[r2SCAN+rVV10] LiYSe2 [No. 166]: min. optical phonon freq. (Γ point) = 131 1/cm, max. Gamma-point phonon frequency (incl. LO/TO splitting) = 320 1/cm
[r2SCAN+rVV10] SbSI [No. 156]: min. optical phonon freq. (Γ point) = 64 1/cm, max. Gamma-point phonon frequency (incl. LO/TO splitting) = 260 1/cm, mean infrared-active phonon frequency = 71 1/cm
[r2SCAN+rVV10] Ga3IrS3 [Cm]: min. optical phonon freq. (Γ point) = 112 1/cm, max. Gamma-point phonon frequency (incl. LO/TO splitting) = 391 1/cm
[r2SCAN+rVV10] Rb2MgCl4 [No. 139]: min. optical phonon freq. (Γ point) = 58 1/cm, max. Gamma-point phonon frequency (incl. LO/TO splitting) = 342 1/cm, mean infrared-active phonon frequency = 104 1/cm
[r2SCAN+rVV10] PbAl2Te4 [No. 97]: min. optical phonon freq. (Γ point) = -36 1/cm, max. Gamma-point phonon frequency (incl. LO/TO splitting) = 348 1/cm
[r2SCAN+rVV10] Cs2TeS2 [No. 36]: min. optical phonon freq. (Γ point) = 34 1/cm, max. Gamma-point phonon frequency (incl. LO/TO splitting) = 346 1/cm, mean infrared-active phonon frequency = 73 1/cm
[r2SCAN+rVV10] KSnBr3 [No. 161]: min. optical phonon freq. (Γ point) = 36 1/cm, max. Gamma-point phonon frequency (incl. LO/TO splitting) = 176 1/cm, mean infrared-active phonon frequency = 61 1/cm
[r2SCAN+rVV10] ordered Ga0.5Al0.5F3 [No. 74]: min. optical phonon freq. (Γ point) = 135 1/cm, max. Gamma-point phonon frequency (incl. LO/TO splitting) = 734 1/cm
[r2SCAN+rVV10] Zn2PoO3Cl2 [No. 11]: min. optical phonon freq. (Γ point) = 31 1/cm, max. Gamma-point phonon frequency (incl. LO/TO splitting) = 722 1/cm, smallest principal static dielectric constant = 8.38
[r2SCAN+rVV10] CsP2 [P21/m]: min. optical phonon freq. (Γ point) = 40 1/cm, highest Γ-point phonon frequency without LO–TO splitting = 532 1/cm
[r2SCAN+rVV10] In3Te4Cl [No. 8]: min. optical phonon freq. (Γ point) = 25 1/cm, max. Gamma-point phonon frequency (incl. LO/TO splitting) = 331 1/cm
[r2SCAN+rVV10] PI3 [No. 148]: min. optical phonon freq. (Γ point) = 35 1/cm, max. Gamma-point phonon frequency (incl. LO/TO splitting) = 313 1/cm, mean infrared-active phonon frequency = 117 1/cm